{"formula": "pair of neutral Co and Cd atoms in vacuum", "case": "lowest-energy electronic solution found, classical scattering integral over the repulsive part of the pair potential, energy as ECM", "xc": "scalar-relativistic ωB97M-V", "remark": "not checked against measurements", "diffusion cross section at 100 eV [Å²]": 4.32, "diffusion cross section at 300 eV [Å²]": 2.65, "diffusion cross section at 1000 eV [Å²]": 1.43, "diffusion cross section at 3000 eV [Å²]": 0.774}
{"formula": "the reaction Al(C2H5)2Cl* → Al(C2H5)Cl* + C2H5* on Al/Co-terminated CoAl(110)", "xc": "harmonic transition-state theory on RPBE//rev-vdW-DF2", "base-10 logarithm of the forward reaction rate constant in s⁻¹ at 200 °C": 11.7, "base-10 logarithm of the forward reaction rate constant in s⁻¹ at 300 °C": 11.8, "base-10 logarithm of the forward reaction rate constant in s⁻¹ at 400 °C": 11.9, "300 °C reverse rate constant per site at unit coverages, log10(k/s⁻¹)": 7.0, "log10 of the reaction probability per gas-surface collision at 300 °C": -2.9}
{"formula": "the reaction cyclo[CCHCHCHCHCH]* → cyclo[CCCHCHCHCH]* + H* on Ru(10-15)", "xc": "r²SCAN+rVV10//rev-vdW-DF2", "remark": "not checked against measurements", "ΔE_rxn (species adsorbed separately) [eV]": 0.12}
{"formula": "Ir(111), with a quarter layer of O in fcc hollows (2×2)", "case": "surface Ir atom (bonded to 9 Ir, and to Co of the adsorbate; 1.2 Å below the adsorbate-free surface's top heavy atom; one of 2 alike) beside intact adsorbed CoCp(CO)2, coverage 0.98 per nm²", "xc": "PBEsol ΔSCF on r²SCAN+rVV10 geometries", "remark": "its lab check passed, but had no case like this; partly dissociated, with a bond stretched by over 18%; at best metastable, as a reacted form is lower; a bond of the surface opens", "Ir 4f7/2 XPS peak position on a Fermi-referenced binding-energy scale calibrated with one measured line [eV]": 60.51, "Ir 4f7/2 CLS relative to the substrate component [eV]": -0.29}